HLE17 gives substitutional Co on the B site (Co_B) in chalcopyrite CuBS₂ (1 of 10 replaced) a net spin moment of the cell of 2.029 μB and a largest spin moment on one atom of 2.117 μB.

OFR2 gives Te substituting for Br in HfCl2Br2 (space group P2/c) (1 in 12) a net spin moment of the cell of 1 μB and a largest spin moment on one atom of 0.434 μB.

DFT-PBEsol predicts that substitutional vanadium on the Zn site in tetragonal Hg₂Zn₂SeTe₃ (space group P4̄m2) (1 of 8 replaced) has a net spin moment of the cell of 2.926 μB and a largest spin moment on one atom of 2.303 μB.

DFT-r2SCAN predicts that P substituting for O (site 2 of 5) in monoclinic Lu2O3 (space group C2/m) (1 in 18) has a net spin moment of the cell of 1 μB and a largest spin moment on one atom of 0.371 μB.

DFT-PBEsol gives the neutral Na vacancy (V_Na) (site 2 of 2) in monoclinic NaYO₂ (space group C2/c) (32-atom simulation cell) a net spin moment of the cell of 0.998 μB and a largest spin moment on one atom of 0.183 μB.

DFT (LDA) gives a neutral H vacancy in LiH3N3C3O3Cl (space group R3m) (28-atom cell) a net spin moment of the cell of 1 μB and a largest spin moment on one atom of 0.247 μB.

DFT-r2SCAN predicts that Cu substituting for Zn in Mg3ZnO4 (space group C2/c) (1 in 4) has a net spin moment of the cell of 1 μB and a largest spin moment on one atom of 0.692 μB.

DFT (LDA) predicts that the neutral Br vacancy (V_Br) in a sheet of ScOBr (24-atom simulation cell) has a net spin moment of the cell of 1 μB and a largest spin moment on one atom of 0.427 μB.